Computed values

According to r2SCAN with a full core hole, an O atom (neighbours Ga at 1.86 Å (which has 4 O), Zn at 1.94 Å (4 O), Zn at 2.06 Å (4 O), Zn at 2.09 Å (5 O); 2.32 Å from the defect) at an O vacancy (charge +2; the missing O was bonded to 1 In and 3 Zn; nearest metals Zn at 2.1 Å, In at 2.2 Å, Zn at 2.7 Å, Zn at 2.8 Å and Ga at 3.3 Å) in amorphous InGaZnO4 with a low mass density of 5.53 g cm⁻³ (1 eV broadening, energy scale calibrated to ZnO's measured peak) (remark: such values missed their lab check; a learned potential made the glass) has an onset energy of the oxygen K-edge NEXAFS spectrum at the 0.25 Mb level of 532.51 eV, an intensity-weighted mean energy of the O K-edge absorption (528–548 eV) of 538.81 eV, a location of the 1st of 2 maxima in the O K-edge absorption cross-section of 534.7 eV and an energy of the 2nd of 2 maxima in the oxygen K-edge X-ray absorption spectrum of 542.7 eV.